Computed values

A (10$\bar{1}$0) slab of Al1 Ni1 Th1 in P$\bar{6}$2m (slab thickness = 12.0 Å) was studied in r2SCAN meta-GGA, where its avg. NN distance r$_{NN}$ equals 2.676 Å, its geometric slab thickness excluding atomic radii equals 10.93 Å and its shortest interatomic contact equals 2.503 Å.
Within r2SCAN meta-GGA, a (10$\bar{1}$0) slab of Ga1 O1 Sc3 in P6$_{3}$/mmc (slab thickness = 21.0 Å) is found to have an avg. NN distance r$_{NN}$ of 2.361 Å, a geometric slab thickness excluding atomic radii of 19.53 Å and a shortest interatomic contact of 2.188 Å.
Within DFT (PBEsol), a film with its surfaces parallel to the (001) planes of Bi2 Ga1 In6 (thickness t ≈ 8 Å (ordered-cell indices), Hg substitution at the outermost In sites) is found to have an avg. NN distance r$_{NN}$ of 3.088 Å, a thickness d from the bottommost to the topmost atom of 5.053 Å and a nearest-neighbour distance from a substitution site to the rest of the slab of 3.089 Å.
A (100) slab of Pd5 Se4 in P2$_{1}$/c (slab thickness = 12.9 Å) was studied in DFT (PBEsol), where its avg. NN distance r$_{NN}$ equals 2.401 Å, its geometric slab thickness excluding atomic radii equals 11.81 Å and its shortest interatomic contact equals 2.375 Å.
The (110) surface of V4CrCo in P4/mmm (8.2 Å film) was studied in r2SCAN meta-GGA, where its avg. NN distance r$_{NN}$ equals 2.412 Å, its geometric slab thickness excluding atomic radii equals 6.090 Å and its shortest interatomic contact equals 2.294 Å.
The (010) surface of TiSi3C4 in Cm (7.8 Å film) was studied in HSE06 hybrid DFT, where its avg. NN distance r$_{NN}$ equals 1.843 Å, its geometric slab thickness excluding atomic radii equals 6.592 Å and its shortest interatomic contact equals 1.763 Å.
The (100) surface of La3Al2Sn2 in Immm (8.8 Å film) was studied in r2SCAN meta-GGA, where its avg. NN distance r$_{NN}$ equals 2.958 Å, its geometric slab thickness excluding atomic radii equals 7.029 Å and its shortest interatomic contact equals 2.591 Å.
Within r2SCAN meta-GGA, a (10$\bar{1}$0) slab of Ga3 Mn1 Y2 in P6$_{3}$/mmc (slab thickness = 9.5 Å) is found to have an avg. NN distance r$_{NN}$ of 2.808 Å, a geometric slab thickness excluding atomic radii of 8.243 Å and a shortest interatomic contact of 2.643 Å.
A (110) slab of Cl6 Cs2 Mn1 in Fm$\bar{3}$m (slab thickness = 14.3 Å) was studied in HSE06 hybrid DFT, where its avg. NN distance r$_{NN}$ equals 2.575 Å, its geometric slab thickness excluding atomic radii equals 14.11 Å and its shortest interatomic contact equals 2.258 Å.
A (110) slab of Sc2 Zn1 Zr1 in P4/mmm (slab thickness = 6.8 Å) was studied in r2SCAN meta-GGA, where its avg. NN distance r$_{NN}$ equals 2.891 Å, its geometric slab thickness excluding atomic radii equals 4.479 Å and its shortest interatomic contact equals 2.846 Å.
Within r2SCAN meta-GGA, a (010) slab of As1 Nb1 P1 Ta1 in Cm (slab thickness = 5.1 Å) is found to have an avg. NN distance r$_{NN}$ of 2.477 Å, a geometric slab thickness excluding atomic radii of 3.515 Å and a shortest interatomic contact of 2.389 Å.
The (10-10) surface of Mg3Y2Au4 in P-3m1 (12.3 Å film) was studied in r2SCAN meta-GGA (remark: doubtful: the cell's symmetry or starting geometry may have kept it from a lower structure), where its avg. NN distance r$_{NN}$ equals 2.786 Å, its geometric slab thickness excluding atomic radii equals 10.71 Å and its shortest interatomic contact equals 2.698 Å.
Within DFT (PBEsol), a film with its surfaces parallel to the (10$\bar{1}$0) planes of Co1 Ga3 Zr2 (thickness t ≈ 9 Å (ordered-cell indices), Al substitution at the outermost Ga sites) is found to have an avg. NN distance r$_{NN}$ of 2.632 Å, a thickness d from the bottommost to the topmost atom of 7.729 Å and a nearest-neighbour distance from a substitution site to the rest of the slab of 2.567 Å.
A (010) slab of Co4 Ni1 Pd1 in Amm2 (slab thickness = 7.6 Å) was studied in DFT (PBEsol), where its avg. NN distance r$_{NN}$ equals 2.375 Å, its geometric slab thickness excluding atomic radii equals 6.603 Å and its shortest interatomic contact equals 2.302 Å.
Within r2SCAN meta-GGA, a (110) slab of Au1 In1 Mg1 in F$\bar{4}$3m (slab thickness = 9.1 Å) is found to have an avg. NN distance r$_{NN}$ of 2.734 Å, a geometric slab thickness excluding atomic radii of 7.075 Å and a shortest interatomic contact of 2.708 Å.
Within HSE06 hybrid DFT, a (010) slab of As3 Ga2 In3 P2 in Cm (slab thickness = 6.2 Å) is found to have an avg. NN distance r$_{NN}$ of 2.463 Å, a geometric slab thickness excluding atomic radii of 4.845 Å and a shortest interatomic contact of 2.329 Å.
The (100) surface of Nb2PdSi2 in P4/mbm (9.6 Å film) was studied in r2SCAN meta-GGA, where its avg. NN distance r$_{NN}$ equals 2.467 Å, its geometric slab thickness excluding atomic radii equals 8.249 Å and its shortest interatomic contact equals 2.326 Å.
Within r2SCAN meta-GGA, a (001) slab of rock-salt ScAs in Fm$\bar{3}$m (slab thickness = 8.1 Å) is found to have an avg. NN distance r$_{NN}$ of 2.690 Å, a geometric slab thickness excluding atomic radii of 5.623 Å and a shortest interatomic contact of 2.638 Å.
A (110) slab of Ag8 Au1 in I4/mmm (slab thickness = 12.2 Å) was studied in r2SCAN meta-GGA, where its avg. NN distance r$_{NN}$ equals 2.879 Å, its geometric slab thickness excluding atomic radii equals 10.19 Å and its shortest interatomic contact equals 2.868 Å.
The (10-11) surface of SrO in P63/mmc (9.0 Å film) was studied in HSE06 hybrid DFT, where its avg. NN distance r$_{NN}$ equals 2.362 Å, its geometric slab thickness excluding atomic radii equals 7.608 Å and its shortest interatomic contact equals 2.278 Å.
A (11$\bar{2}$0) slab of Cd1 Ga1 Sb1 Te1 in R3m (slab thickness = 6.6 Å) was studied in HSE06 hybrid DFT, where its avg. NN distance r$_{NN}$ equals 2.683 Å, its geometric slab thickness excluding atomic radii equals 4.926 Å and its shortest interatomic contact equals 2.619 Å.
Within r2SCAN meta-GGA, a (110) slab of Hf5 Te4 in I4/m (slab thickness = 7.5 Å) is found to have an avg. NN distance r$_{NN}$ of 2.873 Å, a geometric slab thickness excluding atomic radii of 5.167 Å and a shortest interatomic contact of 2.861 Å.
A (010) slab of Cd2 Hg2 Mg1 Te5 in Imm2 (slab thickness = 4.6 Å) was studied in HSE06 hybrid DFT, where its avg. NN distance r$_{NN}$ equals 2.751 Å, its geometric slab thickness excluding atomic radii equals 2.885 Å and its shortest interatomic contact equals 2.730 Å.
Within r2SCAN meta-GGA, a (100) slab of Al1 Mo1 Sb1 in I4mm (slab thickness = 6.9 Å) is found to have an avg. NN distance r$_{NN}$ of 2.734 Å, a geometric slab thickness excluding atomic radii of 5.403 Å and a shortest interatomic contact of 2.646 Å.
Within r2SCAN meta-GGA, a (11$\bar{2}$0) slab of Cl6 Mn1 Rb1 V1 in P312 (slab thickness = 9.5 Å) is found to have an avg. NN distance r$_{NN}$ of 2.448 Å, a geometric slab thickness excluding atomic radii of 9.615 Å and a shortest interatomic contact of 2.203 Å.
A (110) slab of Cd1 Sn3 Te4 in P4/mmm (slab thickness = 15.5 Å) was studied in r2SCAN meta-GGA, where its avg. NN distance r$_{NN}$ equals 3.016 Å, its geometric slab thickness excluding atomic radii equals 12.63 Å and its shortest interatomic contact equals 2.943 Å.
Within r2SCAN meta-GGA, a (010) slab of F1 N2 Sr2 in C2/c (slab thickness = 8.4 Å) is found to have an avg. NN distance r$_{NN}$ of 2.001 Å, a geometric slab thickness excluding atomic radii of 7.030 Å and a shortest interatomic contact of 1.256 Å.
The (100) surface of Ti2VO4 in Fdd2 (11.8 Å film) was studied in DFT (PBEsol), where its avg. NN distance r$_{NN}$ equals 1.959 Å, its geometric slab thickness excluding atomic radii equals 10.93 Å and its shortest interatomic contact equals 1.861 Å.
Within r2SCAN meta-GGA, a (100) slab of Ca1 Ni4 Sb2 in P4$_{2}$/mnm (slab thickness = 11.3 Å) is found to have an avg. NN distance r$_{NN}$ of 2.502 Å, a geometric slab thickness excluding atomic radii of 11.33 Å and a shortest interatomic contact of 2.297 Å.
Within r2SCAN meta-GGA, a (110) slab of C4 Nb1 Ta2 Ti1 in P4mm (slab thickness = 8.8 Å) is found to have an avg. NN distance r$_{NN}$ of 2.116 Å, a geometric slab thickness excluding atomic radii of 6.760 Å and a shortest interatomic contact of 2.036 Å.
A (110) slab of Au5 Pt4 in I4/mmm (slab thickness = 6.0 Å) was studied in r2SCAN meta-GGA, where its avg. NN distance r$_{NN}$ equals 2.808 Å, its geometric slab thickness excluding atomic radii equals 4.374 Å and its shortest interatomic contact equals 2.767 Å.
Within r2SCAN meta-GGA, a (10$\bar{1}$0) slab of Ag2 Al1 Ba1 in P6$_{3}$/mmc (slab thickness = 7.9 Å) is found to have an avg. NN distance r$_{NN}$ of 2.857 Å, a geometric slab thickness excluding atomic radii of 6.371 Å and a shortest interatomic contact of 2.675 Å.